DFT results

## hafnium(IV) telluride [P-3m1]
DFT (LDA) results
DOS within ~0.2 eV of E_F: 0.307 states/eV per atom
mean magnitude of the group velocity on the Fermi surface: 5.147 10⁵ m/s

## LaNi2Ge2 [I4/mmm]
r2SCAN+rVV10 results
DOS within ~0.2 eV of E_F: 0.761 states/eV per atom

## BaZrPb6 [P4/mmm], on the lattice of BaZrIn6
DFT-PBEsol results
DOS within ~0.2 eV of E_F: 0.608 states/eV per atom

## BaCuRuAs2 [I-4m2]
DFT-r2SCAN results
DOS within ~0.2 eV of E_F: 0.666 states/eV per atom